With r²SCAN+rVV10, we obtain for trigonal CaBaN (P3m1, no. 156) an interband contribution to ε_2 at 0.5 eV of 0.00, an interband contribution to ε_2 at 0.75 eV of 0.64, an interband contribution to ε_2 at 1 eV of 3.5, an interband contribution to ε_2 at 1.25 eV of 3.0, an interband contribution to ε_2 at 1.5 eV of 1.8 and an interband contribution to ε_2 at 2 eV of 2.4.
With r²SCAN+rVV10, we obtain for orthorhombic Sn2AgBaS4 (Cmcm, no. 63) an interband contribution to ε_2 at 0.5 eV of 3.1, an interband contribution to ε_2 at 0.75 eV of 5.3, an interband contribution to ε_2 at 1 eV of 3.6, an interband contribution to ε_2 at 1.25 eV of 3.8, an interband contribution to ε_2 at 1.5 eV of 2.8 and an interband contribution to ε_2 at 2 eV of 4.1.
With r²SCAN, we obtain for orthorhombic RuThH3 (Cmcm, no. 63) an interband contribution to ε_2 at 0.5 eV of 0.98, an interband contribution to ε_2 at 0.75 eV of 5.6, an interband contribution to ε_2 at 1 eV of 6.4, an interband contribution to ε_2 at 1.25 eV of 6.8, an interband contribution to ε_2 at 1.5 eV of 7.7 and an interband contribution to ε_2 at 2 eV of 10.
With r²SCAN, we obtain for Sr2Pt2In3 (C2/m) an interband contribution to ε_2 at 3 eV of 8.3 and an interband contribution to ε_2 at 5 eV of 5.1.
Calculations on rhombohedral AlZn (R-3m, no. 166) with r²SCAN yield an interband contribution to ε_2 at 3 eV of 11 and an interband contribution to ε_2 at 5 eV of 1.5.
Calculations on Pd3Pt4Sb (I4/mmm) with r²SCAN yield an interband contribution to ε_2 at 0.5 eV of 116, an interband contribution to ε_2 at 0.75 eV of 84, an interband contribution to ε_2 at 1 eV of 75, an interband contribution to ε_2 at 1.25 eV of 55, an interband contribution to ε_2 at 1.5 eV of 38 and an interband contribution to ε_2 at 2 eV of 23.
Calculations on TaBe (Cmcm) with r²SCAN yield an interband contribution to ε_2 at 0.5 eV of 58, an interband contribution to ε_2 at 0.75 eV of 43, an interband contribution to ε_2 at 1 eV of 34, an interband contribution to ε_2 at 1.25 eV of 21, an interband contribution to ε_2 at 1.5 eV of 12 and an interband contribution to ε_2 at 2 eV of 8.6.
Calculations on Nb6RuIn (Pm-3) with r²SCAN yield an interband contribution to ε_2 at 3 eV of 19 and an interband contribution to ε_2 at 5 eV of 9.6.